First-principles data

Calculations on P1 Rb3 Se4 [I-43m] with G0W0 from r2SCAN yield a calculated G₀W₀ quasiparticle band gap of 3.76 eV.

Calculations on Be2 Cu1 Ga1 Se4 [I-4] with r2SCAN+rVV10 yield a shear modulus G of 43 GPa and a Young's modulus of 110 GPa.

With r²SCAN, we obtain for Be8 Cd7 Ge16 Mg1 P32(110) surface [I-4] a specific surface energy of 0.9 J/m2.

With r²SCAN, we obtain for Bi1 Ge8 Mg16 P31 Sn8(01-2) surface [P1] (remark: may be polar) a specific surface energy of 0.9 J/m2.

Calculations on Mn3 Pt12 Ta1 [P4/mmm] with r²SCAN yield a ρ of 18.42 g/cm³, an energy above the convex hull of competing phases of 11 meV/atom, a crystal binding energy relative to isolated atoms of 5.96 eV/atom and a density of states at the Fermi level of 0.64 per eV per atom.

With r2SCAN+D4, we obtain for Sc3C2 [R-3m] a ρ of 3.17 g/cm³, an energy above the convex hull of competing phases of 51 meV/atom and a density of states at the Fermi level of 0.26 per eV per atom.

With r2SCAN+D4, we obtain for Ge3 Te4 [R-3m] a ρ of 6.30 g/cm³, an energy above the convex hull of competing phases of 35 meV/atom and a density of states at the Fermi level of 0.62 per eV per atom.

With r²SCAN, we obtain for Al4 Pt1 Si2 Tb2 [I4/mmm] a volume per atom of 19 Å3/atom.

With r2SCAN+U+rVV10, we obtain for tetragonal TiSnO3 [P4mm] a total magnetic moment per atom of 0.0 μ_B/atom.

With HSE06+D3, we obtain for Cu2 Ge1 S1 Te3 Zn1 [Cm] a calculated Eg of 0.6 eV.

With r²SCAN, we obtain for alpha-NaFeO2-type SrHfN2 [R-3m] a ρ of 8.57 g/cm³, an energy above the convex hull of competing phases of 12 meV/atom and a crystal binding energy relative to isolated atoms of 6.06 eV/atom.

Calculations on Se4 Ta3 [P6_3/m] with r²SCAN yield an elongation of the equilibrium morphology of 1.32, a flatness of the equilibrium crystal habit of 1, a relative area of the most exposed facet family in the Wulff construction of 47 %, an area-averaged γ of the equilibrium crystal shape (ECS) of 0.68 J/m2, a 5 nm particle formation energy of -0.721 eV/atom and a particle sphericity from the Wulff construction of 0.93.

Calculations on Ag1 Au5 Si1 [P4/mmm] with r²SCAN yield a volume per atom of 18 Å3/atom.

Calculations on Mn1 O12 Sr4 Ti3 [Im-3m] with HSE yield a calculated Eg of 3.1 eV.

Calculations on Zr5Sn3C [P63/mcm] with r²SCAN yield a ρ of 7.51 g/cm³, an energy above the convex hull of competing phases of -21 meV/atom, a crystal binding energy relative to isolated atoms of 5.86 eV/atom and a density of states at the Fermi level of 0.64 per eV per atom.

Calculations on Ga2 Mg5 [Ibam] with r²SCAN yield a calculated Eg of 0.0 eV.